First-principles data

Within hybrid DFT (HSE06), Si on Zr's site in monoclinic ZrO2 [P21/c] (charge +1, spin 1/2, about C1 symmetry, nucleus: Zr with 7 O at 2.03 to 2.29 Å, 2.12 Å from the atom with the most spin) is found to have a quadrupolar coupling constant of ⁹¹Zr of -20.5 MHz, an asymmetry parameter η of 0.74, a Voronoi spin population of the atom of -0.008 electrons, a spin-up minus spin-down s occupation in the atom's PAW sphere of -0.002 electrons, a p-projected spin magnetization within the atom's PAW sphere of -0.001 electrons and an integrated d spin density inside the atomic PAW sphere of -0.008 electrons. Substitutional La on the Hf site in ordered Hf0.5Zr0.5O2 [Pc, monoclinic] (polar orthorhombic phase, Hf and Zr in alternate (001) planes, charge 0, spin 1/2, about C1 symmetry, nucleus: Zr with 7 O at 2.05 to 2.23 Å, 3.18 Å from the atom with the most spin) was studied in PBEsol on HSE06 geometries (remark: a lower, rearranged state exists; the defect's images may have set the spin's place), where its quadrupolar coupling constant of ⁹¹Zr equals 18.0 MHz and its Voronoi spin population of the atom equals -0.005 electrons.